the Ba5B4O10F2 (100) surface in C2/c (terminated by half a layer of Ba over O, from the bulk band edges) was studied in r2SCAN, where its ionisation energy equals 3.57 eV.

Within r2SCAN, the Si–Ga complex (Si_Zr–Ga_Zr) in monoclinic ZrO2 in P2_1/c (remark: the host may rearrange around Ga_Zr–Si_Zr(+1)) is found to have a binding energy of the complex (Ga_Zr^{0} + Si_Zr^{+1} -> (Ga_Zr-Si_Zr)^{+1}, positive means attraction) of 0.84 eV.

the MnCuSr2O3S (102) surface in P4/nmm (terminated by O over Mn (out of SrMnO), SrO (out of SrMnO) and Cu) was studied in r2SCAN, where its O surface-atom displacement along the outward normal, referenced to the slab center equals 0.04 Å.

Mg replacing Cu in Ga2CuAgSe4 in I-4 was studied in HSE06, where its transition level ε(+1/0) measured from the VBM equals 1.30 eV and its donor ionization energy (+1/0) equals 0.01 eV.